ordered CdSe0.5Te0.5 (space group P4/nmm), +3% uniaxial strain along [100] by LDA → density of states within about 0.2 eV of the Fermi level 0.420 states/eV per atom
W3Pt2Ni (space group P4/mmm) by PBEsol → density of states within about 0.2 eV of the Fermi level 0.687 states/eV per atom, shear modulus (Hill average) 156.0 GPa, Young's modulus (Hill average) 401.5 GPa, elastic constant C11 637.9 GPa, elastic constant C12 109.6 GPa, elastic constant C13 209.2 GPa
Ba2Ag3Se2S2 (space group I4/mmm) by HSE06 → density of states within about 0.2 eV of the Fermi level 0.108 states/eV per atom
V2GaGe (space group P63/mmc) by AM05 (remark: doubtful) → density of states within about 0.2 eV of the Fermi level 0.909 states/eV per atom
δ-tungsten carbide, +1.5% biaxial strain in the (11-20) plane, other dimensions held by r2SCAN → density of states within about 0.2 eV of the Fermi level 0.127 states/eV per atom, energy relative to the unstrained cell 14.60 meV/atom, mean in-plane stress, positive in tension 14.56 GPa
ordered HfBr2.5Cl0.5 (space group Amm2) by vdW-DF3-opt2 → density of states within about 0.2 eV of the Fermi level 0.457 states/eV per atom
Li7Al (space group P-1) by PBEsol → density of states within about 0.2 eV of the Fermi level 0.394 states/eV per atom
Ti3Mo5 (space group P4/mmm) by HSE06 → density of states within about 0.2 eV of the Fermi level 0.895 states/eV per atom
LaCoAuGa2 (space group P4/nmm) by rVV10 → density of states within about 0.2 eV of the Fermi level 0.872 states/eV per atom
Co3Ge (space group Fm-3m) by PBEsol → density of states within about 0.2 eV of the Fermi level 1.347 states/eV per atom, mean Fermi velocity 1.976 10⁵ m/s, spin polarisation near the Fermi level -67.63 %, largest spin moment on one atom 1.433 μB
Mn4NiCu5 (space group P3m1) by PBEsol (remark: not the ground state; doubtful) → density of states within about 0.2 eV of the Fermi level 0.911 states/eV per atom, spin polarisation near the Fermi level 8.07 %, largest spin moment on one atom 2.025 μB
HfSe (space group P63/mmc), on the lattice of TiSe by LDA+SOC → density of states within about 0.2 eV of the Fermi level 0.304 states/eV per atom
Sc2Pt6B (space group Fm-3m) by WC → density of states within about 0.2 eV of the Fermi level 0.704 states/eV per atom
YbPt5 (space group P6/mmm), +2.4% uniaxial strain along [0001], other dimensions held by PBEsol (remark: doubtful: two programs disagree under PBEsol) → density of states within about 0.2 eV of the Fermi level 0.620 states/eV per atom, energy relative to the unstrained cell 12.43 meV/atom
MoTe2, sheet by AM05 → density of states within about 0.2 eV of the Fermi level 0.222 states/eV per atom
GdZnSi (space group P-6m2) by HSE06 → density of states within about 0.2 eV of the Fermi level 0.332 states/eV per atom, spin polarisation near the Fermi level -8.41 %, largest spin moment on one atom 7.148 μB
Ag5Li3 (space group P4/mmm), +1% biaxial strain in the (110) plane by WC → density of states within about 0.2 eV of the Fermi level 0.341 states/eV per atom
Mn3CuAl4 (space group Pmmm) by PBEsol → density of states within about 0.2 eV of the Fermi level 0.826 states/eV per atom, spin polarisation near the Fermi level -49.53 %, largest spin moment on one atom 1.932 μB
NaZnSb (sodium zinc antimonide) (space group P4/nmm), +3% biaxial strain in the (001) plane, other dimensions held by r2SCAN → density of states within about 0.2 eV of the Fermi level 0.114 states/eV per atom, energy relative to the unstrained cell 11.50 meV/atom, mean in-plane stress, positive in tension 2.366 GPa
Ba3Sn2Ge2 (space group Immm) by PBEsol → density of states within about 0.2 eV of the Fermi level 0.572 states/eV per atom
Sn4C5 (space group C2/m) by r2SCAN → density of states within about 0.2 eV of the Fermi level 0.555 states/eV per atom
Pt8Sn (space group I4/mmm), +1.6% biaxial strain in the (110) plane by LDA → density of states within about 0.2 eV of the Fermi level 1.047 states/eV per atom
Ni2Ge (dinickel germanide) (space group P63/mmc), +1.6% uniaxial strain along [11-20], other dimensions held by rSCAN → density of states within about 0.2 eV of the Fermi level 0.590 states/eV per atom
monoclinic Pt3Si, -2% biaxial strain in the (100) plane by PBEsol → density of states within about 0.2 eV of the Fermi level 0.238 states/eV per atom, energy relative to the unstrained cell 12.17 meV/atom, mean in-plane stress, positive in tension -6.538 GPa
CaCuSb (space group P63/mmc) by r2SCAN → density of states within about 0.2 eV of the Fermi level 0.121 states/eV per atom
Cr2PdTe6 (space group P-31m) by PBEsol+SOC → density of states within about 0.2 eV of the Fermi level 0.442 states/eV per atom, largest spin moment on one atom 2.663 μB, largest orbital moment on one atom, in size 0.012 μB
ordered Hf0.8Zr0.2Mn (space group P4/mmm) by r2SCAN (remark: doubtful) → density of states within about 0.2 eV of the Fermi level 1.461 states/eV per atom, spin polarisation near the Fermi level -55.14 %
NiGe2 (nickel digermanide) (space group C2/m) by r2SCAN → density of states within about 0.2 eV of the Fermi level 0.314 states/eV per atom
La4As2SbBi (space group P2/m), -2.4% uniaxial strain along [100] by HSE06 → density of states within about 0.2 eV of the Fermi level 0.073 states/eV per atom
Ag2Te3 (space group Immm) by LDA → density of states within about 0.2 eV of the Fermi level 0.292 states/eV per atom
Ga2STe2 (space group R-3m) by r²SCAN+rVV10 → density of states within about 0.2 eV of the Fermi level 0.349 states/eV per atom
MgPd2Ag (space group P4/mmm) by PBEsol → density of states within about 0.2 eV of the Fermi level 0.352 states/eV per atom, mean Fermi velocity 6.400 10⁵ m/s, shear modulus (Hill average) 47.54 GPa, Young's modulus (Hill average) 127.4 GPa, elastic constant C11 178.9 GPa, elastic constant C12 90.28 GPa